Q: What does finite-field PBEsol give for those unreacted Si-H bonds that were held in place (14 per cell) around the step H* + H* → H2(g) (with one atom from each of two neighbouring top atoms that aren't dimerised (GeH-H and GeH-H); each site atom also has an outer H) on hydrogen-covered 2×1 silicon (001) surface (2.4 nm² cell) (remark: not checked against measurements; the product may have lower forms; each bond is taken as a local mode)?
A: The integrated molar absorption coefficient summed over their IR stretching bands (after the step, field normal to the surface) is 185 km/mol.

Task: estimate the rev-vdW-DF2 result for the band of the antisymmetric Hf-O stretch of O bonded to three Hf (mixed with the Hf-O stretch of O bonded to two Hf; the 3rd highest in wavenumber of 3 such; one mode per cell) at the reacting site after the step O-H* + (O)2HfCl2* → (O)3HfCl* + HCl (earlier: HfCl4 binds at O-H and loses Cl as HCl, then the grafted group loses Cl as HCl to another O-H; one surface proton had also moved) on hydroxylated monoclinic HfO2(001) (bridging OH density 7.6 nm⁻²) (1.1 nm² cell) (remark: the product may have lower forms).
Answer: bond length averaged over the stretching bonds 2.070 angstrom

Q: What does r2SCAN+rVV10 give for Bi_2/θ-TaN(0001) with 1 ML NH occupying the next N sites (lowest form found, unreacted with the surface) (remark: this method missed its lab check; the program warned about an electronic state; the slab's magnetism may be an artefact; an idealized termination)?
A: The per-atom atomisation energy of the adsorbed cluster into gas-phase atoms, leaving the clean slab is 1.39 eV.

Q: What does ωB97M-V//r2SCAN+rVV10 give for the etch step (*N)3Si(NH2) + HF(g) + HF(g) → (*N)3SiF + HF(g) + NH3(g) (HF replacing NH2, with a second HF as the proton's relay) on amorphous Si3N4 with 4.3 NH2 and 4.3 NH per nm² (at a site where one Si atom starts bonded to N at 1.73, N at 1.73, N at 1.79, N at 1.79 Å, 1.16 nm² cell) (remark: r2SCAN+rVV10 missed its lab check on barriers; a higher saddle may lie on the way; its edge-sharing tetrahedra may be unusually reactive; one patch of a glass that a learned potential made; one site of one small amorphous model; the saddle covers only a later part of the step; the surface is metastable, as it has a lower form)?
A: The barrier height measured from the adsorbed state is 0.71 eV, the apparent activation barrier relative to the separated reactants is -0.91 eV and the maximum energy climb along the path through desorption, from any state to a later one is 0.91 eV.

Q: What does RPBE give for Ni diffusion along the Rh(111)/Ti-terminated TiN(111) coincidence interface (matched at 16:13 surface cells, rotated by 13.9°, TiN strained by -0.4% and -0.4%) (remark: the same calculation in r2SCAN missed its lab check; an idealized interface; metastable, as the host can rebuild around the defect)?
A: The energy of the Ni_Rh–V_Rh pair relative to the most stable Ni state there is 1.37 eV.

Task: estimate the result of a mean-field microkinetic model on rev-vdW-DF2 (worse than guessing on published processes) for thermal ALD of Rh on Rh(100) from Rh(C2H4)2Cp, then N2H4 (doses: 10 Pa for 2 s then 100 Pa for 10 s, with 5 s purges) (remark: this model missed its lab check; the precursor already loosens a ligand as it lands; the model has no sink for the precursor's carbon, so any that stays limits growth; self-limited growth, with solid C favoured).
Answer: net GPC (Rh, 400 °C) 0.44 atoms/nm²

Task: estimate the PBEsol on r2SCAN geometries result for the point defect Ru_Al in ScAl (Pm-3m, No. 221) (remark: not checked against measurements).
Answer: defect formation energy of dissolved Ru, chemical potentials fixed by bulk Ru and bulk Al -0.54 eV

Task: estimate the optB88-vdW//rev-vdW-DF2 result for the reaction cyclo[C(CH3)(NCH3)N(CH3)SiH]* → SiHN(C(CH3)(NCH3))(CH3)* on Ni/Si-terminated NiSi(010) (axes b < a < c) (remark: not checked against measurements).
Answer: ΔE of reaction with adsorbates at infinite separation -0.65 eV